| formula | space group | method | remark | result |
|---|---|---|---|---|
| monoclinic antimony(III) selenide | P2<sub>1</sub>/c | r2SCAN+rVV10 | - | stiffness matrix element C<sub>11</sub> 25.1 GPa; stiffness matrix element C<sub>12</sub> 5.2 GPa; stiffness matrix element C<sub>13</sub> 16.1 GPa; stiffness matrix element C<sub>22</sub> 33.3 GPa; stiffness matrix element C<sub>23</sub> 11.9 GPa; stiffness matrix element C<sub>33</sub> 79.1 GPa |
| C16H12Mn3N2O16 | P-1 | r2SCAN+rVV10 | - | stiffness matrix element C<sub>11</sub> 60.0 GPa; stiffness matrix element C<sub>12</sub> 11.6 GPa; stiffness matrix element C<sub>13</sub> 13.5 GPa; stiffness matrix element C<sub>22</sub> 68.4 GPa; stiffness matrix element C<sub>23</sub> 39.5 GPa; stiffness matrix element C<sub>33</sub> 107 GPa |
| tetragonal MgGa<sub>6</sub>Al | P4/mmm | r2SCAN meta-GGA | - | stiffness matrix element C<sub>11</sub> 92.9 GPa; stiffness matrix element C<sub>12</sub> 28.2 GPa; stiffness matrix element C<sub>13</sub> 50.7 GPa; stiffness matrix element C<sub>33</sub> 114 GPa; stiffness matrix element C<sub>44</sub> -4.0 GPa; stiffness matrix element C<sub>66</sub> 8.3 GPa |
| ScZrNi2Al4 | Amm2 | r2SCAN meta-GGA | - | stiffness matrix element C<sub>44</sub> 78.6 GPa; stiffness matrix element C<sub>55</sub> 86.8 GPa; stiffness matrix element C<sub>66</sub> 131 GPa |
| triclinic CrH<sub>16</sub>C<sub>8</sub>O<sub>2</sub>Br<sub>2</sub> | P-1 | r2SCAN+rVV10 | - | stiffness matrix element C<sub>24</sub> 1.0 GPa; stiffness matrix element C<sub>25</sub> 0.4 GPa; stiffness matrix element C<sub>26</sub> -0.5 GPa; stiffness matrix element C<sub>34</sub> 5.8 GPa; stiffness matrix element C<sub>35</sub> 1.5 GPa; stiffness matrix element C<sub>36</sub> -1.1 GPa |
| Ca8Pd2Zn | Cm | r2SCAN meta-GGA | elastically unstable | stiffness matrix element C<sub>46</sub> 2.1 GPa |
| SrMnF5 | C2/c | r2SCAN+U | - | stiffness matrix element C<sub>11</sub> 130 GPa; stiffness matrix element C<sub>12</sub> 26.8 GPa; stiffness matrix element C<sub>13</sub> 51.3 GPa; stiffness matrix element C<sub>22</sub> 110 GPa; stiffness matrix element C<sub>23</sub> 57.4 GPa; stiffness matrix element C<sub>33</sub> 84.7 GPa |
| orthorhombic Zr<sub>2</sub>Ag<sub>4</sub>Zn<sub>3</sub> | Fmmm | r2SCAN meta-GGA | elastically unstable | stiffness matrix element C<sub>11</sub> 219 GPa; stiffness matrix element C<sub>12</sub> 72.4 GPa; stiffness matrix element C<sub>13</sub> 65.3 GPa; stiffness matrix element C<sub>22</sub> 207 GPa; stiffness matrix element C<sub>23</sub> 89.2 GPa; stiffness matrix element C<sub>33</sub> 207 GPa |
| TiNb5C4 | C2/m | r2SCAN meta-GGA | - | stiffness matrix element C<sub>44</sub> 122 GPa; stiffness matrix element C<sub>55</sub> 92.6 GPa; stiffness matrix element C<sub>66</sub> 120 GPa; stiffness matrix element C<sub>15</sub> -16.1 GPa; stiffness matrix element C<sub>25</sub> 4.8 GPa; stiffness matrix element C<sub>35</sub> 18.4 GPa |
| orthorhombic K<sub>2</sub>SbO<sub>2</sub>(PO<sub>4</sub>) | Pnma | r2SCAN meta-GGA | - | stiffness matrix element C<sub>44</sub> 0.7 GPa; stiffness matrix element C<sub>55</sub> 14.3 GPa; stiffness matrix element C<sub>66</sub> 29.6 GPa |
| hexagonal BaAg<sub>6</sub>In<sub>4</sub> | P-6 | r2SCAN meta-GGA | - | stiffness matrix element C<sub>11</sub> 83.6 GPa; stiffness matrix element C<sub>12</sub> 62.9 GPa; stiffness matrix element C<sub>13</sub> 44.1 GPa; stiffness matrix element C<sub>33</sub> 103 GPa; stiffness matrix element C<sub>44</sub> 24.2 GPa |
| rhombohedral Ba<sub>3</sub>Rh<sub>7</sub>Zn<sub>2</sub> | R-3m | r2SCAN meta-GGA | - | stiffness matrix element C<sub>11</sub> 162 GPa; stiffness matrix element C<sub>12</sub> 92.1 GPa; stiffness matrix element C<sub>13</sub> 79.3 GPa; stiffness matrix element C<sub>33</sub> 178 GPa; stiffness matrix element C<sub>44</sub> 34.3 GPa; stiffness matrix element C<sub>14</sub> 8.1 GPa |
| BaBi2B4O10 | P21/c | r2SCAN meta-GGA | - | stiffness matrix element C<sub>11</sub> 237 GPa; stiffness matrix element C<sub>12</sub> 67.6 GPa; stiffness matrix element C<sub>13</sub> 53.1 GPa; stiffness matrix element C<sub>22</sub> 186 GPa; stiffness matrix element C<sub>23</sub> 33.6 GPa; stiffness matrix element C<sub>33</sub> 96.5 GPa |
| monoclinic La<sub>2</sub>SnBi<sub>6</sub> | C2/m | r2SCAN+rVV10 | - | stiffness matrix element C<sub>44</sub> 39.8 GPa; stiffness matrix element C<sub>55</sub> 20.0 GPa; stiffness matrix element C<sub>66</sub> 19.2 GPa; stiffness matrix element C<sub>15</sub> 5.1 GPa; stiffness matrix element C<sub>25</sub> -4.6 GPa; stiffness matrix element C<sub>35</sub> 7.5 GPa |
| triclinic C<sub>8</sub>H<sub>5</sub>BrO<sub>4</sub> | P-1 | r2SCAN+rVV10 | - | stiffness matrix element C<sub>24</sub> 7.5 GPa; stiffness matrix element C<sub>25</sub> 7.6 GPa; stiffness matrix element C<sub>26</sub> 2.0 GPa; stiffness matrix element C<sub>34</sub> 13.7 GPa; stiffness matrix element C<sub>35</sub> 18.5 GPa; stiffness matrix element C<sub>36</sub> 9.0 GPa |
| monoclinic Sc<sub>2</sub>CuSi<sub>2</sub> | C2/m | r2SCAN meta-GGA | - | stiffness matrix element C<sub>46</sub> 5.3 GPa |
| BaInF5 | #71 | r2SCAN meta-GGA | - | stiffness matrix element C<sub>11</sub> 137 GPa; stiffness matrix element C<sub>12</sub> 52.6 GPa; stiffness matrix element C<sub>13</sub> 8.1 GPa; stiffness matrix element C<sub>22</sub> 77.9 GPa; stiffness matrix element C<sub>23</sub> 11.2 GPa; stiffness matrix element C<sub>33</sub> 175 GPa |
| grumiplucite (Bi<sub>2</sub>HgS<sub>4</sub>) | C2/m | r2SCAN+rVV10 | - | stiffness matrix element C<sub>44</sub> 8.7 GPa; stiffness matrix element C<sub>55</sub> 10.1 GPa; stiffness matrix element C<sub>66</sub> 22.5 GPa; stiffness matrix element C<sub>15</sub> -4.7 GPa; stiffness matrix element C<sub>25</sub> 0.1 GPa; stiffness matrix element C<sub>35</sub> 4.3 GPa |
| La2AgSi | P21/m | r2SCAN meta-GGA | - | stiffness matrix element C<sub>11</sub> 84.4 GPa; stiffness matrix element C<sub>12</sub> 37.8 GPa; stiffness matrix element C<sub>13</sub> 43.8 GPa; stiffness matrix element C<sub>22</sub> 92.1 GPa; stiffness matrix element C<sub>23</sub> 43.7 GPa; stiffness matrix element C<sub>33</sub> 79.4 GPa |
| trigonal CaLaPd<sub>2</sub>Ga<sub>2</sub> | P-3m1 | r2SCAN meta-GGA | - | stiffness matrix element C<sub>11</sub> 123 GPa; stiffness matrix element C<sub>12</sub> 90.1 GPa; stiffness matrix element C<sub>13</sub> 50.5 GPa; stiffness matrix element C<sub>33</sub> 54.6 GPa; stiffness matrix element C<sub>44</sub> 18.6 GPa; stiffness matrix element C<sub>14</sub> -4.4 GPa |
| MgCo5MnO12 | P1 | r2SCAN+U+rVV10 | - | stiffness matrix element C<sub>24</sub> 0.3 GPa; stiffness matrix element C<sub>25</sub> 2.6 GPa; stiffness matrix element C<sub>26</sub> -0.2 GPa; stiffness matrix element C<sub>34</sub> 0.0 GPa; stiffness matrix element C<sub>35</sub> -0.1 GPa; stiffness matrix element C<sub>36</sub> 0.0 GPa |
| triclinic ErWO<sub>4</sub>Br | P-1 | r2SCAN meta-GGA | - | stiffness matrix element C<sub>11</sub> 101 GPa; stiffness matrix element C<sub>12</sub> 27.5 GPa; stiffness matrix element C<sub>13</sub> 42.0 GPa; stiffness matrix element C<sub>22</sub> 137 GPa; stiffness matrix element C<sub>23</sub> 27.9 GPa; stiffness matrix element C<sub>33</sub> 123 GPa |
| C15H9BF2O3 | P-1 | r2SCAN+rVV10 | - | stiffness matrix element C<sub>44</sub> 9.8 GPa; stiffness matrix element C<sub>55</sub> 6.8 GPa; stiffness matrix element C<sub>66</sub> 5.4 GPa; stiffness matrix element C<sub>14</sub> -0.3 GPa; stiffness matrix element C<sub>15</sub> 1.0 GPa; stiffness matrix element C<sub>16</sub> -1.1 GPa |
| MgNiP2O7 | C2 | r2SCAN+U | - | stiffness matrix element C<sub>11</sub> 248 GPa; stiffness matrix element C<sub>12</sub> 64.5 GPa; stiffness matrix element C<sub>13</sub> 95.5 GPa; stiffness matrix element C<sub>22</sub> 230 GPa; stiffness matrix element C<sub>23</sub> 124 GPa; stiffness matrix element C<sub>33</sub> 237 GPa |
| monoclinic YMoO<sub>4</sub> | C2/c | r2SCAN+U | - | stiffness matrix element C<sub>46</sub> -4.9 GPa |
| LaY | R-3m | r2SCAN meta-GGA | - | stiffness matrix element C<sub>11</sub> 66.6 GPa; stiffness matrix element C<sub>12</sub> 19.1 GPa; stiffness matrix element C<sub>13</sub> 11.8 GPa; stiffness matrix element C<sub>33</sub> 65.0 GPa; stiffness matrix element C<sub>44</sub> 21.3 GPa; stiffness matrix element C<sub>14</sub> -11.4 GPa |
| La2GeS5 | P21/c | r2SCAN meta-GGA | - | stiffness matrix element C<sub>11</sub> 91.8 GPa; stiffness matrix element C<sub>12</sub> 49.8 GPa; stiffness matrix element C<sub>13</sub> 36.0 GPa; stiffness matrix element C<sub>22</sub> 109 GPa; stiffness matrix element C<sub>23</sub> 35.2 GPa; stiffness matrix element C<sub>33</sub> 95.3 GPa |
| monoclinic C<sub>14</sub>H<sub>12</sub>CoF<sub>2</sub>O<sub>6</sub> | P2<sub>1</sub>/c | r2SCAN+rVV10 | - | stiffness matrix element C<sub>46</sub> 3.3 GPa |
| orthorhombic LaMn<sub>2</sub>B<sub>6</sub> | Immm | r2SCAN meta-GGA | - | stiffness matrix element C<sub>44</sub> 210 GPa; stiffness matrix element C<sub>55</sub> 176 GPa; stiffness matrix element C<sub>66</sub> 187 GPa |
| hexagonal La<sub>2</sub>Ir<sub>2</sub>Te | P6<sub>3</sub>/mmc | r2SCAN+rVV10 | - | stiffness matrix element C<sub>11</sub> 170 GPa; stiffness matrix element C<sub>12</sub> 114 GPa; stiffness matrix element C<sub>13</sub> 49.6 GPa; stiffness matrix element C<sub>33</sub> 131 GPa; stiffness matrix element C<sub>44</sub> 32.6 GPa |
| orthorhombic Ba<sub>2</sub>TaO<sub>3</sub>N | Immm | r2SCAN meta-GGA | - | stiffness matrix element C<sub>44</sub> 40.4 GPa; stiffness matrix element C<sub>55</sub> 39.5 GPa; stiffness matrix element C<sub>66</sub> 90.2 GPa |
| monoclinic MgHgS<sub>2</sub> | Cm | r2SCAN meta-GGA | - | stiffness matrix element C<sub>11</sub> 85.6 GPa; stiffness matrix element C<sub>12</sub> 44.8 GPa; stiffness matrix element C<sub>13</sub> 47.2 GPa; stiffness matrix element C<sub>22</sub> 83.6 GPa; stiffness matrix element C<sub>23</sub> 48.0 GPa; stiffness matrix element C<sub>33</sub> 78.4 GPa |